Simulation summary

S vacancy near the interface of amorphous Al$_2$O$_3$ on single-layer MoS$_2$, monolayer MoS$_2$ side of interface 1, 1.5 Å in, site with 3 Mo neighbours; HISS (remark: one site in one model; the same calculation in HSE06 missed its lab check); E$_t$ − E$_V$ (+1/0, ML MoS$_2$) 0.07 eV
interstitial O near the interface of amorphous HfO2 on monolayer MoS2, 0.2 Å into the monolayer MoS2 from interface 2, bonded to 1 Hf + 1 S at charge 0, bonded to 1 H + 2 Hf at charge -2; r2SCAN+rVV10 (remark: one site in one model; the defect moves or rebonds away from this site; its depth differs with its charge; the same calculation in HSE06 missed its lab check); E$_t$ − E$_V$ (0/-2, ML MoS$_2$) 1.45 eV
V_S + H near the interface of amorphous SiO$_2$ on single-layer MoS$_2$, z = 1.5 Å into the MoS$_2$ monolayer, with z = 0 at interface 1; r2SCAN+rVV10 (remark: one site in one model; one charge is only metastable; the same calculation in HSE06 missed its lab check); E$_t$ − E$_V$ (-1/-2, ML MoS$_2$) 2.18 eV